Simulation summary

MnNi3Ga, (110) film, about 8 Å thick (on the ordered crystal's own axes) by LDA -> E_vac − EF 4.83 eV
Pt2In3 (P-3m1), Hf_In (6-fold site), 1-in-18 replacement by r²SCAN -> cell parameter a 4.574 Å, unit-cell parameter c 5.568 Å, mean dopant–neighbour distance over the 6 closest atoms 2.750 Å, atomic volume change ΔΩ/Ω0 0.287 %
AuAl7 (Fm-3m), V_Al× (next to 10 Al and 2 Au), in the gold-rich limit, using a cell of 64 atoms by PET-OMat-S (machine-learned potential) -> formation enthalpy 0.17 eV
TaIrSi (Pnma), Nb substituting for Ta, 1 in 8 by r²SCAN+SOC (remark: doubtful: it includes the strain energy of another functional's geometry) -> substitution energy -0.18 eV
LiLaPd (P-62m) by PBEsol -> E_f -0.51 eV atom⁻¹
Hf5IrNi2 (Fmmm), V_Ir×, simulation box of 32 atoms by vdW-DF2 -> density of states within about 0.4 eV of the Fermi energy 1.058 states/eV per atom
Pt6PdAl (P4/mmm), V_Al×, simulation box of 32 atoms by r²SCAN -> density of states within about 0.4 eV of the Fermi energy 0.961 states/eV per atom
Ag3In (C2/m), Ge_In, 1-in-8 replacement by LDA (remark: doubtful: it includes the strain energy of another functional's geometry) -> substitution energy 0.65 eV
BaCuO6I (P312), S_O, x_S = 16.7% by TASK -> total spin moment per cell 2 Bohr magnetons, largest single-site spin moment (m_max) 0.844 Bohr magnetons
Pb7S3Se3Te (Cm) by r²SCAN50 -> theoretical width of the largest electronic gap close to EF 2.472 eV, theoretical energy gap between occupied and unoccupied states 2.472 eV
CaMnOS (Cmc21), (100) surface, 3.7 Å film by HISS (remark: not the ground state; doubtful: the cells may differ in a second way, such as a distortion that only some of them made, so their differences needn't come from the stated change) -> IP 5.23 eV
(11-20) V2AlN surface (R-3m), t_film = 8.6 Å by r²SCAN -> density of states within about 0.2 eV of the Fermi energy 0.751 states/eV per atom